Calculated properties

PBEsol predicts that CaZn3O4 [P-4m2] has a directional harmonic mean hole mass ⟨1/mh*⟩⁻¹ of 1.769 m_0, a G_Hill of 24.00 GPa, a VRH-averaged elastic modulus E of 67.67 GPa, an elastic stiffness c11 of 195.6 GPa and an elastic stiffness c12 of 77.40 GPa.
r2SCAN+D3(BJ)-ATM gives ordered LiIn0.5Ga0.5S2 [I-4] a directional harmonic mean hole mass ⟨1/mh*⟩⁻¹ of 0.711 m_0.
HSE06 predicts that Ba2LuPO6 [Fm-3m] (remark: doubtful) has a directional harmonic mean hole mass ⟨1/mh*⟩⁻¹ of 1.651 m_0.
LAK predicts that LaFBrI [R3m] (remark: doubtful) has a directional harmonic mean hole mass ⟨1/mh*⟩⁻¹ of 0.945 m_0.
r2SCAN+D3(BJ) gives ScAlTa2O8 [Imm2] a directional harmonic mean hole mass ⟨1/mh*⟩⁻¹ of 1.995 m_0.
AK13 gives CaCdC4N4S4 [C2] (remark: doubtful) a directional harmonic mean hole mass ⟨1/mh*⟩⁻¹ of 5.433 m_0.
PBEsol gives NaLaLi2Cl6 [R3] (remark: doubtful) a directional harmonic mean hole mass ⟨1/mh*⟩⁻¹ of 1.792 m_0.
PBEsol gives ordered LiAlSe1.5Te0.5 [C2] a directional harmonic mean hole mass ⟨1/mh*⟩⁻¹ of 0.526 m_0, a G_Hill of 15.80 GPa, a VRH-averaged elastic modulus E of 41.41 GPa, a Hill-averaged Poisson ratio of 0.310 and a vL (polycrystal) of 3.951 km s⁻¹.
mTASK predicts that BaCaAuP [F-43m] has a directional harmonic mean hole mass ⟨1/mh*⟩⁻¹ of 0.285 m_0.
MS-B86bl gives BaSrHgAs2 [Cmc21] a directional harmonic mean hole mass ⟨1/mh*⟩⁻¹ of 0.197 m_0.
r2SCAN gives Mg3Hf2TiIr3Ga3 [Imm2] (remark: doubtful) a directional harmonic mean hole mass ⟨1/mh*⟩⁻¹ of 0.587 m_0.
TASK predicts that ScYAl2N4 [P2/m] has a directional harmonic mean hole mass ⟨1/mh*⟩⁻¹ of 0.482 m_0.
r2SCAN predicts that Cs2Mg2Si2O7 [P-31m] (remark: doubtful) has a directional harmonic mean hole mass ⟨1/mh*⟩⁻¹ of 1.981 m_0.
rVV10 gives La3YO4Br2I2 [I4mm] a directional harmonic mean hole mass ⟨1/mh*⟩⁻¹ of 1.004 m_0, a G_Hill of 24.57 GPa, a VRH-averaged elastic modulus E of 60.70 GPa, an ω_max(Γ) of the simulation cell of 532.3 cm-1, a mixing energy relative to Y2O2BrI and La2O2BrI in the P4mm structure of 4.575 meV atom⁻¹ and a Hill-averaged Poisson ratio of 0.235.
r2SCAN gives BeZn2CdSe4 [P-42m] a directional harmonic mean hole mass ⟨1/mh*⟩⁻¹ of 0.327 m_0, an ω_max(Γ) of the simulation cell of 430.3 cm-1 and a mixing energy relative to BeZn3Se4 and BeCd3Se4 in the P-43m structure of 15.86 meV atom⁻¹.
r2SCAN+D3(BJ) gives Hg2I4BrCl [P1] (remark: doubtful) a directional harmonic mean hole mass ⟨1/mh*⟩⁻¹ of 1.744 m_0.
LDA gives Sn2HfF8 [C2/m] a directional harmonic mean hole mass ⟨1/mh*⟩⁻¹ of 0.943 m_0.
PBEsol predicts that Au3VSSe3 [R3m] has a directional harmonic mean hole mass ⟨1/mh*⟩⁻¹ of 0.387 m_0, a G_Hill of 16.56 GPa, a VRH-averaged elastic modulus E of 43.31 GPa, an elastic stiffness c11 of 56.90 GPa and an elastic stiffness c12 of 24.24 GPa.
PBEsol gives SrLi2Te2 [I4/mmm] (remark: doubtful) a directional harmonic mean hole mass ⟨1/mh*⟩⁻¹ of 0.497 m_0.
r2SCAN predicts that AgZnInS3 [Cm] (remark: doubtful) has a directional harmonic mean hole mass ⟨1/mh*⟩⁻¹ of 1.079 m_0.
MGGAC gives GaAl5PAs5 [P3m1] a directional harmonic mean hole mass ⟨1/mh*⟩⁻¹ of 0.373 m_0.
r2SCAN predicts that RbKAuAs [Ama2] (remark: doubtful) has a directional harmonic mean hole mass ⟨1/mh*⟩⁻¹ of 1.777 m_0.
r2SCAN+SOC gives FrK3Cl4 [Cmmm] (remark: doubtful) a directional harmonic mean hole mass ⟨1/mh*⟩⁻¹ of 1.734 m_0.
r2SCAN+D3(BJ)-ATM predicts that FrLuO2 [P63/mmc] has a directional harmonic mean hole mass ⟨1/mh*⟩⁻¹ of 0.914 m_0.
r2SCAN+D3(BJ) predicts that HfMo2O8 [P-3m1] has a directional harmonic mean hole mass ⟨1/mh*⟩⁻¹ of 3.171 m_0 and an ω_max(Γ) of the simulation cell of 1028 cm-1.
PBEsol gives KPN2 [Fd-3m] (remark: doubtful) a directional harmonic mean hole mass ⟨1/mh*⟩⁻¹ of 0.710 m_0.
mBEEF gives ordered K0.5Na0.5TlCl2 [P2/m] a directional harmonic mean hole mass ⟨1/mh*⟩⁻¹ of 1.227 m_0.
r2SCAN predicts that rock-salt NaBr [Fm-3m] (+2% uniaxial strain along [110]) has a directional harmonic mean hole mass ⟨1/mh*⟩⁻¹ of 1.090 m_0, an E_strained − E_unstrained of 0.918 meV atom⁻¹ and a uniaxial tensile stress (negative in compression) of 0.629 GPa.
r2SCAN gives Na3Ba2CaP2As [Amm2] a directional harmonic mean hole mass ⟨1/mh*⟩⁻¹ of 0.412 m_0.
PBEsol predicts that ordered SrS0.25Se0.75 [P4/mmm] has a directional harmonic mean hole mass ⟨1/mh*⟩⁻¹ of 0.422 m_0, a G_Hill of 30.37 GPa, a VRH-averaged elastic modulus E of 74.97 GPa, an elastic stiffness c11 of 85.27 GPa and an elastic stiffness c12 of 40.17 GPa.
r2SCAN gives Ca2BiInS5 [Cmc2_1] a directional harmonic mean hole mass ⟨1/mh*⟩⁻¹ of 0.618 m_0.
MS2 gives Ba2AuP [R3m] (remark: doubtful) a directional harmonic mean hole mass ⟨1/mh*⟩⁻¹ of 5.199 m_0.